Computed values

PBEsol gives a neutral vacant Se site (Va<sub>Se</sub>) in Pb<sub>2</sub>SeSn<sub>2</sub>Te<sub>3</sub> (space group R-3m, No. 166) (32-atom cell, μ<sub>i</sub> = μ<sub>i</sub>(pure element)) an E<sub>f</sub> of 2.22 eV.
HISS predicts that the (001) facet of BaGePd (space group P2<sub>1</sub>3, No. 198) (13.5-Å-thick slab) has an electronic DOS in a window of about ±0.2 eV centered on the Fermi energy of 0.390 states/eV per atom.
SOGGA gives the (110) surface of La4Pd2Sn5 (space group C2/m) (4.3 Å film) (remark: doubtful: it includes the strain energy of another functional's geometry) a surface energy of 1.20 J m-2.
r²SCAN-L predicts that Pb at the Sn position (Pb<sub>Sn</sub>) in Ca<sub>5</sub>SbSn<sub>2</sub> (space group Fmmm, No. 69) (1/8 substitution) has an electronic DOS in a window of about ±0.4 eV centered on the Fermi energy of 0.312 states/eV per atom.
HSE03 predicts that the (11-20) facet of CuF<sub>6</sub>LiNa (space group P312, No. 149) (7.5-Å-thick slab) has a calculated E<sub>gap</sub> of 0.49 eV.
HSE06 gives Tl at the Al position (Tl<sub>Al</sub>) (15-fold site) in Al<sub>2</sub>Fe<sub>3</sub>Si<sub>3</sub> (space group P-1, No. 2) (1/8 substitution) (remark: doubtful: it includes the strain energy of another functional's geometry) an energy of substitution of 3.07 eV.
HSE06 gives Al<sub>2</sub>InIr<sub>2</sub>NiTi<sub>3</sub> (space group Amm2, No. 38) a calculated E<sub>gap</sub> of 0.00 eV.
TASK predicts that the (110) facet of InKSe (space group Cmcm, No. 63) (11.8-Å-thick slab) has an EA of 3.35 eV.
PET-OMat-S (machine-learned potential) predicts that the (100) surface of HfZrCN (space group I-4m2) (6.9 Å film) has a surface energy of 1.41 J m-2.
r2SCAN gives RhNiP (space group P31m) an electronic DOS in a window of about ±0.4 eV centered on the Fermi energy of 0.436 states/eV per atom.
PET-MAD-S 1.6 (machine-learned potential) gives Al<sub>2</sub>CuPd<sub>6</sub> (space group Fmmm, No. 69) a B<sub>0</sub> of 146 GPa.
PBEsol predicts that NiPdIr4Si4 (space group C2/m) has a calculated E<sub>gap</sub> of 0.00 eV.
SG4 gives the (010) facet of CoPS (space group P2<sub>1</sub>/c, No. 14) (10.7-Å-thick slab) (remark: doubtful: it includes the strain energy of another functional's geometry) a surface energy of 1.68 J m-2.
HSE06 gives the (100) facet of BaGa<sub>6</sub>Mg<sub>2</sub> (space group Immm, No. 71) (4.3-Å-thick slab) a calculated E<sub>gap</sub> of 0.00 eV.
PET-OMat-S (machine-learned potential) predicts that the (110) facet of Pd<sub>8</sub>Rh (space group I4/mmm, No. 139) (11.6-Å-thick slab) has a surface energy of 1.47 J m-2.
PBEsol gives a neutral F interstitial (F<sub>i</sub>) in Cs<sub>3</sub>NbO<sub>8</sub> (space group I-42m, No. 121) (24-atom cell, μ<sub>i</sub> = μ<sub>i</sub>(pure element)) an E<sub>f</sub> of -2.06 eV.